bare tetragonal W2N(001), of the β-Mo2N type, reaction Ru(EtCp)2 → C14H17Ru* + H* (by C-H scission, with the H going to the surface's N; Ru(EtCp)2 = bis(ethylcyclopentadienyl)ruthenium), 1.46 nm² cell, gas at 10 Pa | transition-state theory on r²SCAN+rVV10 (remark: this method missed its lab check on sticking probabilities; crowded by its periodic images; the adsorbed molecule has a nearly broken bond; the product can fall back, so it assumes a further step that takes 1 s; the slab has a lower form; with estimated vibrations) | log10 of the net rate per site in s⁻¹ at 150 °C, ignoring competing reactions -12.3 | log10 of the net rate per site in s⁻¹ at 250 °C, ignoring competing reactions -9.8 | log10 of the net rate per site in s⁻¹ at 350 °C, ignoring competing reactions -8.2 | log10 of the net rate per site in s⁻¹ at 450 °C, ignoring competing reactions -7.0
bare amorphous HfO2 substrate, tetrakis(dimethylamido)hafnium adsorbed on a full inhibitor layer of butanethiol (bound by BuSH → C4H9S* + H*; 0.8 per nm²), 1.19 nm² periodic slab model | transition-state theory on rev-vdW-DF2//r²SCAN+rVV10 (remark: not checked against measurements; one patch of a glass that a learned potential made; with estimated vibrations) | Ea(molecular desorption, 250 °C) in the Arrhenius rate law 2.58 eV | lg(k_des/s⁻¹), molecular desorption, T = 150 °C -8.1 | lg(k_des/s⁻¹), molecular desorption, T = 250 °C -2.2 | lg(k_des/s⁻¹), molecular desorption, T = 350 °C 1.8